DFT results

With LAK on r2SCAN geometries, we obtain for an In atom (neighbours O at 2.15, 2.21, 2.22 and 2.25 Å; H at 2.09 Å; nearest metal Zn at 2.97 Å; 1.85 Å from the defect) with the most spin in its sphere at an O vacancy holding one H (charge 0; as H on metal; the missing O was bonded to 1 In, 1 Ga and 1 Zn; nearest metals In at 1.9 Å, Zn at 2.0 Å, Ga at 2.3 Å, In at 2.8 Å and In at 3.5 Å) in amorphous InGaZnO4 (remark: not checked against measurements; a learned potential made the glass; it may ionize in a larger cell; the isotropic part lacks core polarization; this form is never the stable one in HSE06) an isotropic ¹¹⁵In hyperfine coupling of 3257 MHz, a principal ¹¹⁵In hyperfine value (smallest in size) of 3195 MHz, a principal ¹¹⁵In hyperfine value (middle in size) of 3198 MHz and a principal ¹¹⁵In hyperfine value (largest in size) of 3379 MHz.